First-principles data

r2SCAN+SOC run on GaTi2C MAX phase, Pt at the Ti position, site fraction 1/16 finished: average DOS within approximately ±0.4 eV of the Fermi level = 0.432 states/eV per atom
r2SCAN+D4 run on In2BaTe4 (space group P4/nbm, #125), neutral vacancy on the Te sublattice, 28-atom supercell finished: calculated largest energy gap near the Fermi level = 1.026 eV, calculated energy of the lowest unoccupied state relative to the highest occupied state = 1.026 eV